[transition-state theory on HSE06-D3(BJ)//r²SCAN+rVV10] amorphous SiO2 with a surface OH density of 4.1 nm⁻², reaction O-H* + O-Ga(OH)2* → (O)2Ga(OH)* + H2O (condensation; following O-H* + GaMe3 → O-GaMe2* + CH4 and then O-GaMe2* + H2O → O-GaMe(OH)* + CH4 and then O-GaMe(OH)* + H2O → O-Ga(OH)2* + CH4; the grafted Ga is bonded to one O and one OH of the surface), periodic cell with a 1.45 nm² cross section (remark: not checked against measurements; one patch of a glass that a learned potential made; the products lie above the transition state): log10 of the rate constant of crossing the barrier in s⁻¹ (100 °C) = 7.9, log10 of the rate constant of crossing the barrier in s⁻¹ (200 °C) = 8.9, log10 of the rate constant of crossing the barrier in s⁻¹ (300 °C) = 9.5, log10 of the rate constant of crossing the barrier in s⁻¹ (400 °C) = 9.9